| formula | space group | method | formation energy [eV/atom] |
|---|---|---|---|
| ZrTiSi2 | Pmn21 | DFT (PBEsol) | -0.93 |